At the PBEsol level, Ir4 Ru1 Ti1 W2 in Pmm2, #25 (m/n superlattice, m = 1, n = 1) shows a mean distance from Ti to its 12 nearest neighbours of 2.743 Å.